| Compound | Case | Functional | Remark | Result |
|---|---|---|---|---|
| gaseous Ru(CO)2(N2) | name: dicarbonyl(dinitrogen)ruthenium | ωB97M-V//ωB97X-D3(BJ) | - | N 2p share of the extra electron's orbital in the relaxed anion 26 %; Ru 4d share of the extra electron's orbital in the relaxed anion 25 %; C 2p share of the extra electron's orbital in the relaxed anion 15 %; C 2s share of the extra electron's orbital in the relaxed anion 9 %; Ru 5s share of the extra electron's orbital in the relaxed anion 7 %; O 2p share of the extra electron's orbital in the relaxed anion 6 % |
| gaseous NCO | name: the neutral radical of the isocyanato ligand | ωB97M-V//ωB97X-D3(BJ) | - | N 2p share of the extra electron's orbital in the relaxed anion 53 %; O 2p share of the extra electron's orbital in the relaxed anion 39 %; C 2p share of the extra electron's orbital in the relaxed anion 6 %; root-mean-square radius of the extra electron's orbital in the relaxed anion 1.5 Å |
| gaseous W(N2) | name: (dinitrogen)tungsten | ωB97M-V//ωB97X-D3(BJ) | a ground state's spin is unsure; spin-contaminated | N 2p share of the extra electron's orbital in the relaxed anion 66 %; W 5d share of the extra electron's orbital in the relaxed anion 31 %; root-mean-square radius of the extra electron's orbital in the relaxed anion 1.7 Å |